LiLaSnSe4 (Ama2) by r2SCAN+rVV10 => cell volume per atom 26.8 Å³/atom